DFT results

We ran rev-vdW-DF2 on H2O2* → OOH* + H* on Ir(111) precovered with 7.8 CO/nm² (periodic surface cell of 1.03 square nanometres) (remark: this method missed its lab check on clean surfaces' barriers; the layer rearranges into a higher form than its reference, and a lower one may exist; an adsorbed state may be short-lived) and found that its reverse activation barrier from the separately adsorbed products is 0.46 eV.

When the reaction Si2H6* → SiH3SiH2* + H* on Ru(0001) precovered with 11.8 F per nm² (1.02 nm² cell) is calculated with r²SCAN+rVV10//rev-vdW-DF2 (remark: the same calculation in rev-vdW-DF2 missed its lab check on clean surfaces' barriers; an adsorbed state may be short-lived; the barrier may be too high, as the path starts above the reactants' lowest state; an earlier saddle may be higher), the reverse activation barrier from the separately adsorbed products is 0.66 eV.

We ran optB88-vdW//rev-vdW-DF2 on N2O* → NO* + N* on Mo(110) precovered with 10.7 CO/nm² (periodic surface cell of 1.12 square nanometres) (remark: the same calculation in rev-vdW-DF2 missed its lab check on clean surfaces' barriers; the barrier may be too high, as the path starts above the reactants' lowest state) and found that its reverse activation barrier from the separately adsorbed products is 1.93 eV.

We ran rev-vdW-DF2 on the SiH2I2* → SiHI2* + H* step on Si-terminated Mo3Si(110) at a PF3 precoverage of 3.7 nm⁻² (periodic surface cell of 1.35 square nanometres) (remark: this method missed its lab check on clean surfaces' barriers; the layer rearranges into a higher form than its reference, and a lower one may exist; an adsorbed state may be short-lived; the saddle is mainly another motion than the bond's breaking) and found that its reverse activation barrier from the separately adsorbed products is 0.34 eV.